With MS-B86bl, we obtain for Mg3AuN (space group Pm-3m, No. 221) an electronic DOS in a window of about ±0.4 eV centered on the Fermi energy of 0.304 states/eV per atom.